First-principles data

crystal	space group	theory	result
Ba3ZrTi2O9	Cmm2	PBE0	calculated Eg 4.45 eV
TaRuRhAl	P4mm	PBEsol	mean ρ0 × λ over crystal directions 10.29 10⁻¹⁶ Ω m²; bulk resistivity × MFP, basal plane 10.92 10⁻¹⁶ Ω m²; c-axis resistivity–mean free path product 9.219 10⁻¹⁶ Ω m²; Poisson's ratio (Voigt–Reuss–Hill average) 0.324; longitudinal sound speed in the polycrystalline material 5.504 km s⁻¹; aggregate shear-wave velocity VS 2.811 km s⁻¹